DFT results

Within PBEsol ΔSCF on r2SCAN+rVV10 geometries, a C atom (in C10H10La; bonded to H, 2 C and La; one of 10 alike) of reacted LaCp3 (split into C10H10La (on Cu) and C5H5 (on Cu)) on pristine copper (111) substrate (adsorbed at a surface density of 1.14 × 10¹⁴ per cm²) (remark: not checked against measurements; other products may be lower; a charge-transfer final state, so the main line may lie higher) is found to have a core-level C 1s binding-energy shift (relative to C bonded to H, 2 C and La in gaseous LaCp3, after adding the adsorbate-free surface's work function) of -0.18 eV.